DFT results

Crystal & System & Theory & Remark & Surface stress along the cell's 7.86 Å edge (positive if tensile) [N/m] & Surface stress perpendicular to the cell's 7.86 Å edge (positive if tensile) [N/m] & Magnitude of the shear surface stress along the cell's 7.86 Å edge [N/m] \\
\hline
a free-standing (0001) film of 4 cation layers cut from hexagonal (P-3m1) La2O3 & indexed on a 3.9 × 3.9 × 6.1 Å cell, 2×2 cell, with 1 × (O replaced by 2 F) on each face per 53 Å² cell & r2SCAN+rVV10 & not checked against measurements; it may have no barrier to the lower form; only metastable & 0.80 & 0.70 & 0.05 \\